cubic Mg₄HfN₄ (space group P4̄3m, #215) | TPSS | lowest zone-center optical phonon frequency (negative if imaginary): 196.5 1/cm
tetragonal AgAu₂N (space group P4/mmm, #123), -0.5% (001) biaxial strain | PBEsol | lowest zone-center optical phonon frequency (negative if imaginary): -34.49 1/cm